gas-phase oxygen transfer Ru(dmbd)(CO)2 + N2O → RuO(dmbd)(CO)2 + N2, dmbd: 2,3-dimethylbutadiene | PW6B95-D3(BJ)//ωB97X-D3(BJ) (remark: the same calculation in ωB97M-V missed its lab check on activation energies; spin-contaminated; part of the path wasn't followed, so the barrier may be higher) | transition-state enthalpy at 298 K (relative to the separated reactants, singlet path): 94.1 kJ/mol
gas-phase ligand exchange Rh(acac)(cod) + BH3 → RhH(cod) + BH2OC(CH3)(CHC(CH3)(O)), acac: acetylacetonate, cod: 1,5-cyclooctadiene | PW6B95-D3(BJ)//ωB97X-D3(BJ) (remark: not checked against measurements; a lower saddle may exist) | transition-state enthalpy at 298 K (relative to the separated reactants, singlet path, step 2 of 2): -12.5 kJ/mol
gas-phase ligand exchange Pt(CH3)3Cp + AlH3 → PtH(CH3)2Cp + AlH2(CH3) | PW6B95-D3(BJ)//ωB97X-D3(BJ) (remark: not checked against measurements) | transition-state enthalpy at 298 K (relative to the separated reactants, singlet path, step 1 of 2): 24.1 kJ/mol
gas-phase ligand exchange Ir(acac)(CO)2 + AlH3 → IrH(CO)2 + AlH2(acac), acac: acetylacetonate | r2SCAN-D4//ωB97X-D3(BJ) (remark: not checked against measurements; part of the path wasn't followed, so the barrier may be higher) | transition-state enthalpy at 298 K (relative to the separated reactants, singlet path, step 2 of 2): -134.1 kJ/mol
gas-phase silylation reaction MoF5 + Si2H6 → Mo(SiH3)F4 + SiH3F | r2SCAN-D4//ωB97X-D3(BJ) (remark: not checked against measurements; part of the path wasn't followed, so the barrier may be higher) | transition-state enthalpy at 298 K (relative to the separated reactants, doublet path): 22.4 kJ/mol
gas-phase silylation reaction IrCl3 + SiH4 → Ir(SiH3)Cl2 + HCl | ωB97M-V//ωB97X-D3(BJ) (remark: not checked against measurements; strong spin-orbit coupling is left out) | transition-state enthalpy at 298 K (relative to the separated reactants, triplet path, step 2 of 2): -45.2 kJ/mol
vapor-phase conversion of MoF6 and AlCl3 into MoClF5 and AlCl2F by exchange of ligands | CCSD(T)//ωB97X-D3(BJ) (ωB97X-V for some structures) (remark: not checked against measurements; its basis overbinds saddles with such heavy atoms, so the barrier is probably too low) | transition-state enthalpy at 298 K (relative to the separated reactants, singlet path, step 1 of 2): -26.7 kJ/mol
gas-phase reaction HN(CH3)2 + SiCl(OSiH3)3 → HCl + Si(OSiH3)3(N(CH3)2), second reactant: a molecular model of a chloride; surface modeled: silica | r2SCAN-D4//ωB97X-D3(BJ) (remark: not checked against measurements) | transition-state enthalpy at 298 K (relative to the separated reactants, singlet path, step 2 of 2): -23.3 kJ/mol
vapor-phase conversion of CrO2Cl2 and BH3 into CrH(O)2Cl and BH2Cl by exchange of ligands | PBE0-D3(BJ)//ωB97X-D3(BJ) (remark: not checked against measurements) | transition-state enthalpy at 298 K (relative to the separated reactants, singlet path, step 2 of 2): -46.4 kJ/mol
vapor-phase conversion of BCl3 and AlI3 into BCl2I and AlClI2 by exchange of ligands | ωB97M-V//ωB97X-D3(BJ) (remark: not checked against measurements) | transition-state enthalpy at 298 K (relative to the separated reactants, singlet path, step 2 of 2): -6.0 kJ/mol
gas-phase ligand exchange Mo(N(CH3)2)4 + BH3 → MoH(N(CH3)2)3 + BH2N(CH3)2 | ωB97M-V//ωB97X-D3(BJ) (remark: not checked against measurements) | transition-state enthalpy at 298 K (relative to the separated reactants, singlet path, step 2 of 2): -93.4 kJ/mol
vapor-phase conversion of GaF3 and BH3 into GaHF2 and BH2F by exchange of ligands | PW6B95-D3(BJ)//ωB97X-D3(BJ) (remark: not checked against measurements) | transition-state enthalpy at 298 K (relative to the separated reactants, singlet path, step 2 of 2): -104.3 kJ/mol
gas-phase formation of Pt(CH3O)Cl(CO)2 and HCl from PtCl2(CO)2 and CH3OH by protonolysis | r2SCAN-D4//ωB97X-D3(BJ) (remark: the same calculation in ωB97M-V missed its lab check on activation energies; one step's saddle wasn't found in DFT) | transition-state enthalpy at 298 K (relative to the separated reactants, singlet path, step 1 of 2): 98.1 kJ/mol
vapor-phase conversion of Rh(CH2CHCH2)3 and Al(C2H5)3 into Rh(CH2CHCH2)2(C2H5) and Al(CH2CHCH2)(C2H5)2 by exchange of ligands | r2SCAN-D4//ωB97X-D3(BJ) (remark: not checked against measurements; DFT didn't confirm the whole path; part of the path wasn't followed, so the barrier may be higher) | transition-state enthalpy at 298 K (relative to the separated reactants, singlet path, step 1 of 2): 6.5 kJ/mol
the gas-phase silylation RuCp2 + SiH4 → Ru(SiH3)Cp + CpH | ωB97M-V//ωB97X-D3(BJ) (remark: not checked against measurements) | transition-state enthalpy at 298 K (relative to the separated reactants, singlet path, step 2 of 2): 157.4 kJ/mol
vapor-phase oxidative addition (OA) step RhH(CO)3 + H2 → RhH3(CO)3 | CCSD(T)//ωB97X-D3(BJ) (remark: the same calculation in ωB97M-V missed its lab check on activation energies; a lower saddle may exist; its basis overbinds saddles with such heavy atoms, so the barrier is probably too low) | transition-state enthalpy at 298 K (relative to the separated reactants, singlet path, step 2 of 2): 1.4 kJ/mol
gas-phase ligand exchange Ti(N(CH3)2)3Cp + BH3 → TiH(N(CH3)2)2Cp + BH2N(CH3)2 | ωB97M-V//ωB97X-D3(BJ) (remark: not checked against measurements) | transition-state enthalpy at 298 K (relative to the separated reactants, singlet path, step 2 of 2): -93.0 kJ/mol
gas-phase ligand exchange Ru(EtCp)2 + AlH3 → RuH(EtCp) + AlH2(EtCp) | PW6B95-D3(BJ)//ωB97X-D3(BJ) (remark: not checked against measurements) | transition-state enthalpy at 298 K (relative to the separated reactants, singlet path, step 1 of 2): 54.8 kJ/mol
the gas-phase ligand exchange TiCpCl3 + Al(CH3)3 → Ti(CH3)CpCl2 + Al(CH3)2Cl | r2SCAN-D4//ωB97X-D3(BJ) (remark: not checked against measurements) | transition-state enthalpy at 298 K (relative to the separated reactants, singlet path, step 2 of 2): 7.1 kJ/mol
the gas-phase ligand exchange RhCl(PF3)2 + Al(CH3)3 → Rh(CH3)(PF3)2 + Al(CH3)2Cl | PW6B95-D3(BJ)//ωB97X-D3(BJ) (remark: not checked against measurements) | transition-state enthalpy at 298 K (relative to the separated reactants, singlet path, step 1 of 2): -138.4 kJ/mol
gas-phase oxidative addition IrCp(CO) + SiH4 → IrH(SiH3)Cp(CO) | r2SCAN-D4//ωB97X-D3(BJ) (remark: the same calculation in ωB97M-V missed its lab check on activation energies; part of the path wasn't followed, so the barrier may be higher; strong spin-orbit coupling is left out) | transition-state enthalpy at 298 K (relative to the separated reactants, triplet path): -15.5 kJ/mol
gas-phase silylation reaction RhCl(PF3)2 + Si2H6 → Rh(SiH3)(PF3)2 + SiH3Cl | r2SCAN-D4//ωB97X-D3(BJ) (remark: not checked against measurements; a far lower saddle may exist) | transition-state enthalpy at 298 K (relative to the separated reactants, singlet path, step 2 of 2): -88.8 kJ/mol
vapor-phase conversion of TiI4 and Al(C2H5)3 into Ti(C2H5)I3 and Al(C2H5)2I by exchange of ligands | r2SCAN-D4//ωB97X-D3(BJ) (remark: not checked against measurements) | transition-state enthalpy at 298 K (relative to the separated reactants, singlet path, step 1 of 2): -8.7 kJ/mol
the gas-phase silylation IrCl(CO)3 + SiH4 → Ir(SiH3)(CO)3 + HCl | r2SCAN-D4//ωB97X-D3(BJ) (remark: not checked against measurements) | transition-state enthalpy at 298 K (relative to the separated reactants, singlet path, step 2 of 2): 47.9 kJ/mol
gas-phase ligand-exchange pathway from Rh(CH2CHCH2)3 + SiH3N(CH3)2 to Rh(CH2CHCH2)2(N(CH3)2) + SiH3CH2CHCH2 | ωB97M-V//ωB97X-D3(BJ) (remark: not checked against measurements) | transition-state enthalpy at 298 K (relative to the separated reactants, singlet path, step 2 of 2): 127.7 kJ/mol
gas-phase insertion MoH2Cp2 + SiCl2 → MoH(SiHCl2)Cp2 | r2SCAN-D4//ωB97X-D3(BJ) (remark: the same calculation in ωB97M-V missed its lab check on activation energies; part of the path wasn't followed, so the barrier may be higher) | transition-state enthalpy at 298 K (relative to the separated reactants, singlet path): -8.0 kJ/mol
vapor-phase oxidative addition (OA) step RhCl3 + SiH4 → RhH(SiH3)Cl3 | PW6B95-D3(BJ)//ωB97X-D3(BJ) (remark: the same calculation in ωB97M-V missed its lab check on activation energies; a ground state's spin is unsure) | transition-state enthalpy at 298 K (relative to the separated reactants, singlet path, step 2 of 2): -49.7 kJ/mol
bimolecular gas-phase addition step HCHO + MoO2Br2 → Mo(HCOO)(OH)Br2 | CCSD(T)//ωB97X-D3(BJ) (remark: not checked against measurements; its basis overbinds saddles with such heavy atoms, so the barrier is probably too low) | transition-state enthalpy at 298 K (relative to the separated reactants, singlet path, step 1 of 2): 76.5 kJ/mol
the gas-phase addition WOCl4 + BCl3 → W(BCl2O)Cl5 | PW6B95-D3(BJ)//ωB97X-D3(BJ) (remark: not checked against measurements) | transition-state enthalpy at 298 K (relative to the separated reactants, singlet path, step 2 of 2): -2.1 kJ/mol
vapor-phase conversion of Pt(CH2CHCH2)2 and SiH2Cl2 into Pt(CH2CHCH2)Cl and SiH2ClCH2CHCH2 by exchange of ligands | ωB97M-V//ωB97X-D3(BJ) (remark: not checked against measurements) | transition-state enthalpy at 298 K (relative to the separated reactants, singlet path, step 1 of 2): 76.9 kJ/mol
gas-phase formation of IrF5I and HF from IrF6 and HI by protonolysis | PBE0-D3(BJ)//ωB97X-D3(BJ) (remark: the same calculation in ωB97M-V missed its lab check on activation energies; strong spin-orbit coupling is left out) | transition-state enthalpy at 298 K (relative to the separated reactants, quartet path, step 1 of 2): 18.4 kJ/mol
the gas-phase oxidative addition Rh(acac)(CO) + SiH2Cl2 → Rh(SiH2Cl)(acac)Cl(CO), acac: acetylacetonate | PBE0-D3(BJ)//ωB97X-D3(BJ) (remark: the same calculation in ωB97M-V missed its lab check on activation energies) | transition-state enthalpy at 298 K (relative to the separated reactants, singlet path, step 2 of 2): -94.5 kJ/mol